- 4H-silicon carbide, titanium–nitrogen defect pair (Ti_Si–N_C), 4H polytype, charge 0, spin 1/2, on the hexagonal site of C and the quasi-cubic site of Si, about Cs symmetry, nucleus: Ti with 3 C at 2.01 to 2.13 Å and 1 N at 2.11 Å, part of the defect and with the most spin: hybrid DFT (HSE06) N↑ − N↓ in the atom's Voronoi cell 0.853 electrons, atomic s spin population ρs (PAW sphere) 0.007 electrons, Np↑ − Np↓ in the atom's PAW sphere 0.005 electrons, atomic d spin population ρd (PAW sphere) 0.792 electrons
- monoclinic HfO2 [P21/c], C on O's site next to Si on Hf's site, charge -1, spin 1/2, on the O site with 4 Hf at a mean 2.20 Å, about C1 symmetry, nucleus: Hf with 6 O at 2.05 to 2.30 Å and 1 C at 2.51 Å, 2.51 Å from the atom with the most spin: r²SCAN on HSE06 geometries (remark: this charge is never the stable one) N↑ − N↓ in the atom's Voronoi cell 0.017 electrons